Calculated properties

ordered AlSb0.5As0.5 in P-4m2, no. 115, tin incorporated on the aluminum sublattice, an ordered alloy / HSE06 hybrid DFT / shortest Sn–As bond length, q = +1 2.63 Å / off-centre displacement of the Sn atom at charge +1 0.03 Å